DFT results

* LiNaPb2BrCl5 in P1: PBEsol enthalpy of mixing ΔH_mix from the R3 end members LiNaPb2Cl6 and LiNaPb2Br6 0.085 meV per atom, orientationally averaged effective hole mass (harmonic average) 1.870 mₑ